Simulation summary

orthorhombic intermetallic BaPt2Al5 [Immm] by r2SCAN meta-GGA => volume per atom 20.0 Å^3/atom
InF3 [R-3c], no spin by r²SCAN+rVV10 => crystallographic density D_x 5.10 g cm⁻³, crystal binding energy relative to isolated atoms 4.16 eV atom⁻¹ [measured: InF3 (R-3c): cohesive energy = 4.31 eV per atom (heats of formation); InF3 (hexagonal, R-3c): density = 4.39 g/cm³ (298 K)]
tetragonal barium lanthanum telluride BaLa5Te8 [I-4] by r²SCAN+rVV10 => Wulff shape elongation 1.01, Wulff shape flatness 1, surface energy weighted by Wulff facet area fractions 0.65 J m-2, nanoparticle formation energy (size 5 nm) -1.744 eV atom⁻¹, sphericity of the equilibrium crystal shape 0.97, {001} Wulff area fraction 4.9 %
rhombohedral intermetallic Mn4Co3 [R-3] by r2SCAN meta-GGA => formation enthalpy -0.15 eV atom⁻¹